Crystal & Symmetry & System & Functional & Surface energy of the lowest termination of (10−2) [J/m²] \\
\hline
In1 O6 Sr2 Ta1 & P2$_{1}$/c & face: (1 0 -2) & r²SCAN & 1.19 \\